Calculated properties

Calculations on Ti on In's site in zinc-blende InP (F-43m) (net spin 0 μB at charge +1 and 1 μB at charge 0) with HISS yield a mass-weighted displacement ΔQ between the charge states (+1/0) of 1.61 amu^½ Å and a largest displacement of an atom between the charge states (+1/0) of 0.08 Å.
With rev-vdW-DF2, we obtain for fluorine outdiffusion at the palladium (111) surface (the most weakly bound atom of an adsorbed layer of 10.1 F atoms/nm² (6 per cell), with the others left on the surface, from its most stable site up to 2.15 Å deep to that on the surface) (remark: not checked against measurements; a host atom moved far off its site; metastable, as a structure with a displaced host atom lies lower; the saddle leads to a state with a displaced host atom; not the effective barrier, as the route passes a lower minimum that would trap the atom) an energy of the saddle point relative to the starting site (without zero-point energy) of 0.06 eV.
Calculations on polar orthorhombic Hf0.25Zr0.75O2 (space group 29) with cation-site La at 12.5% and compensating O vacancies on 3.12% of the O sublattice (stress-free, one quasi-random Zr21Hf7La4O62 cell) with r2SCAN (remark: not checked against measurements; the polar phase is strongly distorted) yield a lattice constant a of 5.287 Å, a lattice constant b of 5.141 Å and a lattice constant c of 5.200 Å.
With HISS, we obtain for a near-interface V_Si for HfO2/SiO2 on Si0.75Ge0.25(001) with the in-plane lattice constant of Si (1.6 Å into the Si0.75Ge0.25 from interface 4, the lower (001) face of Si0.75Ge0.25 against SiO2, at a site bonded to 4 Si) (remark: one site in one model; one charge is only metastable; the defect moves or rebonds away from this site; includes a wider rearrangement of the stack; the same calculation in HSE06 missed its lab check) a transition level above valence band of Si0.75Ge0.25 (+2/+1) of -0.18 eV.
With r2SCAN, we obtain for Ar_i in elemental ruthenium (P63/mmc, no. 194) (most stable site, Ar next to 4 Ru) a Bader charge of Ar of -0.27 e and a Bader volume of Ar of 10.7 Å³.
Calculations on SnSSe (Se-Sn-S from the top) on SnSe2 in the AbC BcA stacking (sites lettered from the bottom, anions in capitals, strained to a common lattice) with LDA (remark: not checked against measurements) yield an energy relative to AbC AbC stacking of 44.88 meV per unit cell, an interlayer spacing between the facing atomic planes of 2.928 Å, an electrostatic potential step (vacuum above minus below) of 238.1 mV, an interlayer shear mode of rigid layers of 13.6 cm-1 and an interlayer breathing mode of rigid layers of 27.9 cm-1.
Calculations on C_i in rhombohedral perovskite lanthanum aluminium oxide with r2SCAN with HSE06 band edges (remark: a lower state may be missing; a charge may not be stable; such peaks were too low in GaN) yield an emission peak if radiative (electron capture at charge +3) of 1.06 eV.
Calculations on Ir(hfac)(CO)2* → Ir(CF3C(O)CC(CF3)O)(CO)2* + H* on Ir(211) + 2.2 B/nm² (1.82 nm² cell, hfac: hexafluoroacetylacetonate) with harmonic transition-state theory on r2SCAN+rVV10//rev-vdW-DF2 (remark: the same calculation in rev-vdW-DF2 missed its lab check on clean surfaces' barriers; may be too fast, as any rise to the separated fragments isn't counted) yield a log10 of the forward rate constant in s⁻¹ (200 °C) of 4.5, a log10 of the forward rate constant in s⁻¹ (300 °C) of 6.0, a log10 of the forward rate constant in s⁻¹ (400 °C) of 7.1 and a log10 of the reaction probability per collision from the gas (300 °C) of 0.0.
With r2SCAN+rVV10, we obtain for tetragonal (P42/nmc) HfO2 with Y on 6.25% of the cation sites and Mo on 3.12% of the cation sites (stress-free, one quasi-random Hf29Y2MoO64 cell) an effective coordination number of Y of 7.8, a mean bond length of Y of 2.308 Å, an effective coordination number of Hf of 6.6, a mean bond length of Hf of 2.137 Å, an effective coordination number of Mo of 4.1 and a mean bond length of Mo of 1.808 Å.
With harmonic transition-state theory on RPBE//rev-vdW-DF2, we obtain for Hf(HCl)(NH2)Cl2(a) → Hf(NH2)Cl2(a) + HCl(a), HfN(100), Hf/N termination (remark: freeing the products takes more than this barrier; a reactant or product has no intact minimum; further bonds break past the saddle) a log10 of the forward rate constant in s⁻¹ (200 °C) of 10.2, a log10 of the forward rate constant in s⁻¹ (300 °C) of 10.6 and a log10 of the forward rate constant in s⁻¹ (400 °C) of 10.9.
Calculations on [Ti(H2O)6]3+ + C5H7O2- = [Ti(C5H7O2)(H2O)4]2+ + 2 H2O (aqueous) (ligand, in any protonation state: acetylacetonate) with PBE0-D3(BJ)/SMD//B3LYP-D4 with 12 explicit outer waters (remark: the same calculation in ωB97M-V/SMD missed its lab check; the method's mean absolute error on like measurements is 3.3 log units) yield a log10 of the binding constant at 25 °C of 15.8.
With r2SCAN, we obtain for interstitial H in amorphous In-Ga-Zn oxide (In:Ga:Zn = 3:1:1) (charge -1, as a hydroxyl whose O is bonded to Zn at 2.01 Å, In at 2.12 Å, Zn at 2.18 Å, with the next O 1.58 Å from H) (remark: a learned potential made the glass; this method's wavenumbers just missed their lab check) a harmonic O-H stretch wavenumber of 2798 cm-1, a O-H bond length of 1.013 Å and a Bader charge of H of 0.61 e.
With optB88-vdW//rev-vdW-DF2, we obtain for the reaction Ru(EtCp)2* → Ru(EtCp)* + (EtCp)* on Al-terminated RuAl(100) precovered with 13.6 H per nm² (1.61 nm² cell) (remark: the same calculation in rev-vdW-DF2 missed its lab check on clean surfaces' barriers; any barrier to entering the layer is left out; DFT didn't follow the whole path) an energy of the transition state relative to the gas-phase reactant of -0.43 eV.
With PBE0-D3(BJ)//ωB97X-D3(BJ), we obtain for the gas-phase ion-pair formation e⁻ + GeMe3(NMe2) → GeMe3⁻ + NMe2⁺ (rearranged) + e⁻ (remark: not checked against measurements) a thermochemical threshold energy at 0 K of 7.87 eV.
Calculations on an O atom (bonded to 4 In; 3.59 Å from the defect) at interstitial H (charge +1; as a hydroxyl; nearest metals In at 2.5 Å, In at 2.6 Å, In at 2.6 Å, In at 2.7 Å and In at 3.2 Å) in amorphous In-Ga-Zn-O (In:Ga:Zn = 10:1:1) with r2SCAN (remark: such values missed their lab check; a learned potential made the glass) yield a quadrupole coupling C_Q of ¹⁷O of 1.88 MHz and a field-gradient asymmetry η of 0.56.
With HSE06, we obtain for missing O atom near the interface of amorphous ZrO2 with amorphous SiO2 (4.0 Å into the amorphous ZrO2 from interface 2, at a site bonded to 3 Zr) (remark: one site in one model; this method missed its lab check; includes rebonding) a vertical level above valence band of amorphous ZrO2 (charge +1 to 0) of 4.39 eV, a relaxation energy after the vertical transition (charge +1 to 0) of 0.87 eV, a vertical level above valence band of amorphous ZrO2 (charge 0 to +1) of 2.60 eV, a relaxation energy after the vertical transition (charge 0 to +1) of 0.92 eV and a mass-weighted displacement ΔQ between the charge states (+1/0) of 3.9 amu^½ Å.